DFT results

## Si3H8 on silicon-terminated tetragonal WSi2(112) with a pre-existing CO coverage of 9.6 per nm², simulation cell of 1.24 nm² in the surface plane
rev-vdW-DF2 results
remark: the surface itself rearranges; the layer rearranges into a lower form than its reference; the layer has a lower arrangement that the search missed; the search may have missed a lower arrangement of the layer; may include a further rebuilding of the surface; the layer is metastable
longest Si-H bond length within the adsorbate: 1.50 Å
longest Si-Si bond length within the adsorbate: 2.35 Å